Calculated properties

formula  symmetry  method  result
Cu3TaTe2Se2  F-43m, no. 216  HSE  calculated direct gap E_g^dir 2.33 eV; ρ 6.35 g/cm3; E_hull (compound itself excluded from the hull) 3 meV/atom
Sr3PbO4  R3m  HSE  calculated direct gap E_g^dir 2.90 eV; calculated E_gap with SO coupling 2.10 eV